Formula  Symmetry  System  Functional  Remark  Result  measured
CdPd₃O₄  Pm3̄n, cubic  structure optimized with r2SCAN  PBEsol + Boltzmann transport with a constant mean free path  not checked against measurements; it has a gap, or nearly one, in some functional, so may be no metal  transverse orbital magnetoresistance Δρ/ρ (averaged over three axes, with field times mean free path at 100 T nm) 4.1 %; transverse orbital magnetoresistance Δρ/ρ (averaged over three axes, with field times mean free path at 1000 T nm) 140 %; longitudinal orbital magnetoresistance Δρ/ρ (averaged over three axes, with field times mean free path at 100 T nm) 1.5 %; longitudinal orbital magnetoresistance Δρ/ρ (averaged over three axes, with field times mean free path at 1000 T nm) 24 %  -
TiAl3-type TaGa₃  -  -  DFT (PBEsol)  -  lattice constant a 3.777 Å; lattice constant c 8.636 Å  a = 3.796, c = 8.704 Å (D022)